First-principles data

At the r²SCAN level, Cd3Zn3Se2Te4 in #6 shows a lattice constant a of 7.571 Å, a lattice constant b of 4.377 Å and a lattice constant c of 10.75 Å. At the r²SCAN level, TiOsRuSi in F-43m shows a lattice constant a of 5.990 Å. According to r²SCAN, V6Cr5Al in #12 has a lattice constant a of 7.144 Å, a lattice constant b of 12.44 Å and a lattice constant c of 4.104 Å. According to r²SCAN, a Pt dopant on a Fe site (Pt_Fe) in MnZnFe4O8 in #216 (1 out of 8) has a lattice constant a of 8.532 Å, a mean distance from the doped site to its 6 nearest neighbours of 2.030 Å and a change in volume per atom of 0.919 %.